Computed values

VIrAgO6 [P-31c] was studied in HSE06 hybrid DFT, where its computed smallest valence-to-conduction band separation at the same k-point equals 0.50 eV.
Within r²SCAN+U, Fe3Li2SbO8 [P63mc] is found to have a computed smallest valence-to-conduction band separation at the same k-point of 2.00 eV and a computed fundamental gap including spin–orbit effects of 2.00 eV.
K2PaP2O8 [P-3] was studied in HSE06 hybrid DFT, where its computed smallest valence-to-conduction band separation at the same k-point equals 3.35 eV.
Within HSE06 hybrid DFT, InBiF6 [R-3] is found to have a computed smallest valence-to-conduction band separation at the same k-point of 6.14 eV, a computed fundamental gap including spin–orbit effects of 5.26 eV and a computed minimum direct band gap with spin-orbit coupling of 5.68 eV.